Computed values

We ran LAK on r2SCAN geometries on an O atom (bonded to 2 In and 1 Ga; 3.98 Å from the defect) at an O vacancy (charge +2; the missing O was bonded to 2 In and 1 Ga; nearest metals In at 2.0 Å, In at 2.1 Å, Ga at 2.4 Å, In at 2.9 Å and Ga at 3.4 Å) in amorphous ternary oxide containing indium and gallium in a mole ratio of 2 to 1 (remark: such values missed their lab check; a learned potential made the glass; includes a lasting rearrangement of the glass) and found that its C_Q (e²qQ/h) of ¹⁷O is 5.65 MHz. We ran r2SCAN meta-GGA on an O atom (bonded to 4 In; 2.55 Å from the defect) at interstitial H (charge +1; as a hydroxyl; nearest metals In at 2.4 Å, In at 2.6 Å, In at 2.7 Å, In at 2.9 Å and In at 3.0 Å) in amorphous form of In2O3 (remark: such values missed their lab check; a learned potential made the glass) and found that its C_Q (e²qQ/h) of ¹⁷O is -1.62 MHz and its η (EFG) is 0.48. We ran LAK on r2SCAN geometries on an O atom (bonded to 3 In and 1 Zn; 2.97 Å from the defect) at an O vacancy with one H 3.7 Å away (charge -1; as H on metal; the missing O was bonded to 1 In, 1 Ga and 2 Zn; the metals nearest to the vacant site are Zn at 1.6 Å, In at 2.0 Å, In at 2.2 Å, Zn at 2.3 Å and Ga at 3.0 Å) in In-Ga-Zn oxide (amorphous, 4:2:3 metal atomic ratio) (remark: such values missed their lab check; a learned potential made the glass; it may ionize in a larger cell; metals trap two of the electrons, and in HSE06 such forms are almost never as stable as charge +1) and found that its C_Q (e²qQ/h) of ¹⁷O is 2.70 MHz. When an O atom (bonded to 1 In and 2 Ga; to 1 In, 2 Ga and 1 Zn without the defect; 3.91 Å from the defect) at an O vacancy (charge +2; the missing O was bonded to 2 Ga and 1 Zn; nearest metals Ga at 2.0 Å, Ga at 2.3 Å, Ga at 2.6 Å, Zn at 2.7 Å and In at 3.4 Å) in In-Ga-Zn oxide (amorphous, 1:4:1 metal atomic ratio) is calculated with HSE06 on r2SCAN geometries (remark: such values missed their lab check; a learned potential made the glass; includes a lasting rearrangement of the glass), the C_Q (e²qQ/h) of ¹⁷O is 4.45 MHz. When an O atom (bonded to 2 In and 1 Ga; 3.31 Å from the defect) at an O vacancy with one H 3.4 Å away (charge -1; as H on metal; the missing O was bonded to 3 In and 1 Ga; the metals nearest to the vacant site are In at 1.5 Å, In at 2.0 Å, Ga at 2.2 Å, In at 3.3 Å and Ga at 3.6 Å) in amorphous In-Ga oxide (In:Ga = 1:1) is calculated with HSE06 on r2SCAN geometries (remark: such values missed their lab check; a learned potential made the glass; metals trap two of the electrons, and in HSE06 such forms are almost never as stable as charge +1), the C_Q (e²qQ/h) of ¹⁷O is 5.06 MHz. We ran LAK on r2SCAN geometries on an O atom (bonded to 2 In and 1 Ga; 2.94 Å from the defect) at an O vacancy holding two H (charge +2; as one H on metal and a hydroxyl; the missing O was bonded to 2 In and 2 Ga; nearest metals Ga at 1.9 Å, Ga at 2.4 Å, In at 2.5 Å, In at 3.0 Å and In at 3.4 Å) in In-Ga-Zn oxide (amorphous, 2:3:1 metal atomic ratio) (remark: such values missed their lab check; a learned potential made the glass) and found that its C_Q (e²qQ/h) of ¹⁷O is 4.53 MHz. We ran r2SCAN with semicore states on an O atom (bonded to 3 In and 1 Ga at 1.87 to 2.31 Å) in In-Ga-Zn oxide (amorphous, 3:2:1 metal atomic ratio) (quenched sample no. 5, free of defects) (remark: such values missed their lab check; a learned potential made the glass; the sign means little, as η is near 1) and found that its C_Q (e²qQ/h) of ¹⁷O is -1.93 MHz. We ran LAK on r2SCAN geometries on an O atom (bonded to 3 Ga; 3.23 Å from the defect) at an O vacancy with two H 4.0 and 5.8 Å away (charge +2; as one H on metal and a hydroxyl; the missing O was bonded to 3 Ga; the metals nearest to the vacant site are Ga at 2.1 Å, Ga at 2.2 Å, Ga at 2.6 Å, Ga at 2.8 Å and Ga at 3.0 Å) in amorphous ternary oxide containing indium and gallium in a mole ratio of 1 to 5 (remark: such values missed their lab check; a learned potential made the glass; includes a lasting rearrangement of the glass) and found that its C_Q (e²qQ/h) of ¹⁷O is 4.40 MHz.